Simulation summary

Formula; Space group; experiment; Theory; Result
cubic sodium monoxide (Na2O); Fm-3m; a = 5.56 Å (fcc, 298 K); DFT-r2SCAN; lattice constant a 5.498 Å
chalcopyrite magnesium silicon diphosphide; -; -; HSE06+D3; heat of formation -0.49 eV/atom